Cs2NaC6N9 (P63/m); r²SCAN; C11: 23.5 GPa; C12: 7.8 GPa; C13: 11.2 GPa; C33: 48.2 GPa; C44: 3.4 GPa
orthorhombic AuAlTe2 (Pccm); r2SCAN+rVV10; mean energy of the filled tellurium 5p states measured from the valence band edge: -2.70 eV